Calculated properties

DFT-HSE06 gives interstitial H near the interface of Al2O3 on 4H-SiC(0001) (2.5 Å into the 4H-SiC from interface 2, the C face, (000-1), of 4H-SiC against Al2O3, bonded to 1 C + 1 Si at charge +1, bonded to 1 C at charge -1, Fermi level at the VBM of 4H-SiC, against H2 molecules) (remark: one site in one model; not checked against measurements) a formation energy (charge +1) of 0.30 eV, a formation energy (charge 0) of 2.29 eV and a formation energy (charge -1) of 4.10 eV.

DFT-HSE06 predicts that an O atom (bonded to 1 H at 0.96 Å and 2 Ga at 1.86 to 1.99 Å; bonded to the added H; 3.7 Å into the amorphous InGa3Zn2O8 from the interface) at an O vacancy with added H (charge +3; 4.2 Å into the amorphous InGa3Zn2O8 from the interface) in a stack of non-crystalline HfO2 layer over a non-crystalline InGa3Zn2O8 underlayer (remark: one small model of the interface; includes a wider rearrangement of the stack; atoms move off their sites; the passivant doesn't stay bonded at the defect) has an intrinsic-atomic-orbital (IAO) charge of O (ground state) of -0.71 e.